1. tetragonal lanthanum copper silicide (LaCu₂Si₂) [I4/mmm], (103) slab, Cu termination above Si: DFT-r2SCAN azimuthally averaged tensile surface stress 0.3 N/m
2. Mo₀.₂₅Al₀.₇₅P [F4̄3m], chemically disordered alloy: DFT-HSE06 calculated band gap E_g 0.5 eV